Computed values

- phase change Pt2(CO)2Cl4 (solid) → Pt2(CO)2Cl4 (gas), molecular crystal, space group P42/m, Z = 2 in the primitive cell: rev-vdW-DF2 (remark: this method missed its lab check on differences between like compounds) change in zero-point energy on sublimation -2.3 kJ/mol
- solid Mn(C9H9S)(CO)3, molecular crystal, space group P21/m, 2 formula units per primitive cell: rev-vdW-DF2 (remark: this method missed its lab check on differences between like compounds) change in zero-point energy on sublimation -3.8 kJ/mol